Calculated properties

α-cristobalite SiO₂(101) surface with 4.9 single silanol groups per nm², band of the O-H stretch of hydrogen-bonded OH bonded to Si (the lower in wavenumber of 2 such; one mode per cell) at the reacting site after the step Ge-O-H* + Hf(NMe2)4 → Ge-O-Hf(NMe2)3* + HNMe2 (earlier: GeCl4 binds at O-H and loses Cl as HCl, then H2O replaces the grafted group's Cl with OH, releasing HCl (three times)), 1.6 nm² cell | r2SCAN+rVV10 (remark: such values missed their lab check in r2SCAN+rVV10; the product may have lower forms) | harmonic wavenumber 3164 cm-1 | harmonic wavenumber with D in place of H 2311 cm-1